Computed values

Task: estimate the DFT-HSE06 result for the Pd$_{2}$In$_{3}$(100) surface in P4/mbm, #127 (t$_{film}$ = 3.6 Å).
Answer: vacuum work function 4.25 eV

Q: What does r²SCAN+rVV10 give for a neutral Cs vacancy (11-fold site) in Cs2Sb in Pnma (48-atom cell, Cs-rich)?
A: The E$_{f}$ is 1.28 eV.